DFT-PBE gives α-quartz SiO2 (P3221) a total energy with respect to the P21 structure of 7.25 meV atom⁻¹.